Compound; Space group; Case; Method; Result
BaCo3(P2O7)2; P21/c; -; r²SCAN+U; "OH adsorption free energy 1.70 eV; overpotential for water oxidation to O₂ 0.82 V; Gibbs free energy change for converting adsorbed OH to adsorbed O 2.05 eV; absolute deviation of ΔG_O − ΔG_OH from 1.6 eV 0.45 eV"
(101)-oriented tetragonal Hf2N surface; P4_2/mnm; -; r²SCAN+rVV10; surface energy per unit area 2.84 J/m^2
TiV3; Immm; no spin; DFT-r2SCAN; cell volume per atom 14.2 Å³/atom
Zn3BeS4; R3m; As on S's site; r²SCAN, against HSE06's band edges; "acceptor level position above Ev 1.27 eV; depth of the defect's deepest level from the nearer band edge 1.27 eV"